Calculated properties

Mn3Ru3In2C2 (P4mm) (+2.4% shear strain between [001] and [110]) was studied in PBEsol, where its calculated bandgap energy equals 0.0 eV.